trigonal Li2Mg5Ge2Te8 (space group No. 164) was studied in r2SCAN+rVV10, where its net magnetic moment μ equals 0.00 Bohr magnetons per atom.